- 4H-SiC (P63mc) doped with aluminum to 3.0×10²¹ cm⁻³ (6.25% of the carbon sites), charge-neutral periodic doping, hexagonal site bonded to 4 silicon atoms, cell fixed to the undoped r2SCAN lattice, dopant site symmetry 3m, no spin-orbit interaction: DFT (r2SCAN) (remark: not checked against measurements; another form is close in energy, and other methods may prefer it) calculated mean energy of the third-lowest majority-spin impurity band in the gap (above the valence band edge) 2.13 eV, calculated bottom of the third-lowest majority-spin impurity band in the gap (above the valence band edge) 1.22 eV, calculated top of the third-lowest majority-spin impurity band in the gap (above the valence band edge) 2.83 eV, filling of the third-lowest majority-spin impurity band in the gap 60 %, share on Al of the third-lowest majority-spin impurity band in the gap 24 %, share on Al's neighbors of the third-lowest majority-spin impurity band in the gap 38 %
- 4H-SiC (P63mc) doped with antimony to 3.0×10²¹ cm⁻³ (6.25% of the carbon sites), charge-neutral periodic doping, hexagonal site bonded to 4 silicon atoms, cell fixed to the undoped r2SCAN lattice, dopant site symmetry 3m, no spin-orbit interaction: HSE06 on r2SCAN geometries (remark: not checked against measurements; another form is close in energy, and other methods may prefer it; the valence band edge is ill-defined) calculated mean energy of the third-lowest majority-spin impurity band in the gap (above the valence band edge) 1.76 eV, calculated bottom of the third-lowest majority-spin impurity band in the gap (above the valence band edge) 1.58 eV, calculated top of the third-lowest majority-spin impurity band in the gap (above the valence band edge) 2.20 eV, filling of the third-lowest majority-spin impurity band in the gap 89 %, share on Sb of the third-lowest majority-spin impurity band in the gap 22 %, share on Sb's neighbors of the third-lowest majority-spin impurity band in the gap 28 %
- 4H-SiC (P63mc) doped with bismuth to 3.0×10²¹ cm⁻³ (6.25% of the carbon sites), charge-neutral periodic doping, hexagonal site bonded to 4 silicon atoms, cell fixed to the undoped r2SCAN lattice, dopant site symmetry 3m, no spin-orbit interaction: TASK on r2SCAN geometries (remark: not checked against measurements; another form is close in energy, and other methods may prefer it; the valence band edge is ill-defined) calculated mean energy of the third-lowest majority-spin impurity band in the gap (above the valence band edge) 1.82 eV, calculated bottom of the third-lowest majority-spin impurity band in the gap (above the valence band edge) 1.57 eV, calculated top of the third-lowest majority-spin impurity band in the gap (above the valence band edge) 2.34 eV, filling of the third-lowest majority-spin impurity band in the gap 78 %, share on Bi of the third-lowest majority-spin impurity band in the gap 33 %, share on Bi's neighbors of the third-lowest majority-spin impurity band in the gap 22 %